Within r2SCAN+rVV10, tungsten(IV) selenide in P63/mmc, No. 194 (2H, uniaxial tensile stress along [0001]) is found to have a d(W–Se) of the most stretched bond at tensile strain ε = 9.4% of 2.533 Å.